Calculated properties

HSE06 hybrid DFT run on alpha-aluminium oxide, (Ca_{Al} + V_{Al}) complex, charge -3, spin 1/2, about C1 symmetry, nucleus: Ca with 6 O at 2.07 to 2.35 Å, part of the defect, 2.07 Å from the atom with the most spin (remark: the isotropic part lacks core polarization) finished: isotropic ⁴³Ca hyperfine coupling a = -16.4 MHz, axial ⁴³Ca hyperfine coupling b (A∥ = a + 2b) = -4.10 MHz